## Br4 Ga1 In2 Tl1 (#10)
r2SCAN+rVV10 results
computed smallest direct gap: 1.36 eV
computed band gap including spin-orbit coupling: 1.28 eV

## La2MgPtO6 (P21/c)
GW (G0W0 from r2SCAN) results
computed smallest direct gap: 4.21 eV
Z factor at the valence band edge: 0.77
quasi-particle pole strength at the conduction band bottom: 0.79
computed band gap including spin-orbit coupling: 4.11 eV
computed direct gap E$_{g}$,dir with spin-orbit coupling included: 4.11 eV

## Cs3 Np3 S8 Zr1 (#166)
HSE06 results
computed smallest direct gap: 0.87 eV

## Cs2MgSe2 (Ibam)
HSE06 results
computed smallest direct gap: 3.62 eV
computed band gap including spin-orbit coupling: 3.32 eV

## C$_{10}$H$_{12}$O$_{2}$ (#2)
HSE06 results
computed smallest direct gap: 6.49 eV
computed band gap including spin-orbit coupling: 6.39 eV

## Co1 Ta1 Te2 (#156)
HSE06 results
computed smallest direct gap: 1.13 eV
computed band gap including spin-orbit coupling: 0.71 eV
computed direct gap E$_{g}$,dir with spin-orbit coupling included: 1.06 eV

## Cs2ThPu3O12 (C2/m)
HSE06 results
computed smallest direct gap: 2.22 eV

## Ag1 Eu1 O12 P4 (#14)
HSE06 results
computed smallest direct gap: 2.28 eV

## Al1 La3 Mg1 S7 (#173)
HSE06 results
computed smallest direct gap: 3.63 eV
computed band gap including spin-orbit coupling: 3.32 eV

## Cd1 F8 Li2 Np1 (#82)
r2SCAN results
computed smallest direct gap: 1.64 eV
computed band gap including spin-orbit coupling: 1.40 eV

## Cl5 Sb1 Tl2 (#5)
HSE06 results
computed smallest direct gap: 3.07 eV
computed band gap including spin-orbit coupling: 2.95 eV
computed direct gap E$_{g}$,dir with spin-orbit coupling included: 3.01 eV

## O6 S1 Sr3 (#36)
r2SCAN results
computed smallest direct gap: 3.00 eV